Simulation summary

Task: estimate the optB88-vdW result for ThCs2Br2Cl3I (Fmm2) (remark: doubtful: it includes the strain energy of another functional's geometry).
Answer: energy of formation -2.25 eV/atom

Q: What does GGA-PBEsol give for Ni2CoFe (P4/mmm) ((001)-plane biaxial strain: -1%)?
A: The lowest optical phonon at the zone centre (negative if imaginary) is 201.4 cm⁻¹.